Simulation summary

At the r2SCAN meta-GGA level, Au on Ti's site in amorphous TiB2 (mean over sites) (remark: not checked against measurements; a learned potential made the glass; some hops don't start from their lowest state; some hops differ from the host atom's; sites were chosen for an easy hop of the host's atom) shows an E_bind to an adjacent Ti vacancy (> 0 for attraction) of 0.19 eV. At the RPBE on r2SCAN geometries level, Re substituted at the Ti position in non-crystalline TiB2 (site average) (remark: not checked against measurements; a learned potential made the glass; some hops differ from the host atom's; sites were chosen for an easy hop of the host's atom) shows an E_bind to an adjacent Ti vacancy (> 0 for attraction) of -0.03 eV and an activation energy of the vacancy hop relative to that of Ti itself (difference in barriers minus vacancy binding) of 0.61 eV. According to RPBE on r2SCAN geometries, Cu substituted at the Ti position in non-crystalline Ti42C17N41 (site average) (remark: not checked against measurements; a learned potential made the glass; some hops differ from the host atom's; only 2 sites gave a value; sites were chosen for an easy hop of the host's atom) has an E_bind to an adjacent Ti vacancy (> 0 for attraction) of 0.34 eV. According to RPBE on r2SCAN geometries, Pd substituted at the Ti position in non-crystalline Ru50Ti50 (site average) (remark: not checked against measurements; a learned potential made the glass; only 1 site gave a value; sites were chosen for an easy hop of the host's atom) has an E_bind to an adjacent Ti vacancy (> 0 for attraction) of 0.07 eV and a migration barrier into a neighboring Ti vacancy of 0.86 eV. At the PBEsol on r2SCAN geometries level, Au substituted at the Ti position in non-crystalline Ti42C17N41 (site average) (remark: not checked against measurements; a learned potential made the glass; some hops differ from the host atom's; some hops don't start from their lowest state; only 2 sites gave a value; sites were chosen for an easy hop of the host's atom) shows an E_bind to an adjacent Ti vacancy (> 0 for attraction) of 0.03 eV.